DFT (r2SCAN) predicts that alpha-titanium aluminum carbide 312 has a G of 139 GPa and an elastic modulus of 326 GPa. In the lab, it shows a shear modulus of 124 GPa and a Young's modulus of 297 GPa.
DFT (PBEsol) gives tetragonal Tc₃Hf₅O (P4/mmm) a G of 81 GPa and an elastic modulus of 213 GPa.